DFT results

Within transition-state theory with Eckart tunneling on ωB97M-V//ωB97X-D3(BJ), the gas-phase reaction HfCp2Cl2 + Si(NH2)4 → Hf(NHSi(NH2)3)CpCl2 + CpH (second reactant: a molecular model of an amino group; surface modeled: silicon nitride) (remark: not checked against measurements; another of the model's groups binds in the highest saddle, which may lie too low) is found to have a log10 of the high-pressure-limit rate constant (cm³ molecule⁻¹ s⁻¹) at 100 °C of -26.3, a log10 of the high-pressure-limit rate constant (cm³ molecule⁻¹ s⁻¹) at 200 °C of -24.3, a log10 of the high-pressure-limit rate constant (cm³ molecule⁻¹ s⁻¹) at 300 °C of -22.9 and a log10 of the high-pressure-limit rate constant (cm³ molecule⁻¹ s⁻¹) at 400 °C of -21.9. Within DFT-PBEsol, wz-Al<sub>0.67</sub>Sc<sub>0.33</sub>N:Mg,Ti with 4.17% Mg and 4.17% Ti as percentages of all cation sites (fully relaxed, single Al<sub>28</sub>Sc<sub>16</sub>Ti<sub>2</sub>Mg<sub>2</sub>N<sub>48</sub> SQS) (remark: the same calculation in r2SCAN+rVV10 missed its lab check) is found to have an electromechanical coupling factor kt² of 28.8 %. Within RPBE//rev-vdW-DF2, the reaction BH2F* → BHF* + H* on Mo(321) is found to have a forward activation barrier from the adsorbed reactant of 0.13 eV and a transition-state level on the energy profile, with the gas-phase reactant as zero of -1.26 eV. The magnesium-vacancy pair (Mg<sub>Zn</sub>–V<sub>Zn</sub>) in InGaZnO<sub>4</sub> [P2/m] (Ga and Zn ordered in rows, charge -1, spin 1/2, about C1 symmetry, nucleus: Ga with 5 O at 1.87 to 2.15 Å, 1.89 Å from the atom with the most spin) was studied in PBEsol on HSE06 geometries (remark: this charge is never the stable one), where its ⁶⁹Ga quadrupole coupling constant equals -8.83 MHz and its atomic spin population (Voronoi partitioning) equals -0.005 electrons. the gas-phase reaction Al(N(CH3)2)2Br → Al(N(CH3)2)Br + N(CH3)2 was studied in ωB97M(2)//PBE0-D3(BJ) (remark: not checked against measurements), where its 298 K enthalpy of reaction equals 381.3 kJ mol⁻¹. Within optB88-vdW on rev-vdW-DF2 geometries, an ordered monolayer of the phosphonic acid C2H7O3P (R-PO(OH)2 → RPO3H* + ½ H2, R = ethyl) on unmodified cobalt (0001) (remark: not checked against measurements; a small difference, which magnifies errors) is found to have a reaction energy per additional molecule as coverage goes from 3.17 to 3.81 nm⁻² (negative if favourable) of -2.1 eV and a reaction energy per additional molecule as coverage goes from 3.81 to 4.76 nm⁻² (negative if favourable) of -2.3 eV. CH2CCH2 adsorbed on Mo/Si-terminated tetragonal MoSi2(110) was studied in detailed balance with unit sticking on r2SCAN+rVV10//rev-vdW-DF2 (remark: the same calculation in rev-vdW-DF2 missed its lab check on binding energies), where its log10 of the thermal desorption rate constant k<sub>des</sub> in s⁻¹ at 200 °C equals -9.5, its log10 of the thermal desorption rate constant k<sub>des</sub> in s⁻¹ at 300 °C equals -4.7 and its log10 of the thermal desorption rate constant k<sub>des</sub> in s⁻¹ at 400 °C equals -1.4. Within DFT (r2SCAN), a sulfur dopant on an oxygen site (S<sub>O</sub>) in bixbyite In<sub>2</sub>O<sub>3</sub> [Ia-3] (spin state with total moment 0 μB for defect charge +6 and 1 μB for defect charge +5) (remark: it has rearranged away from the named sites; the same atoms are lower as another defect; one charge is never the lowest (negative U); an unsure charge correction) is found to have a mass-weighted displacement ΔQ between charge states +6 and +5 of 7.76 amu^½ Å and a ΔR<sub>max</sub> between charge states +6 and +5 of 0.98 Å.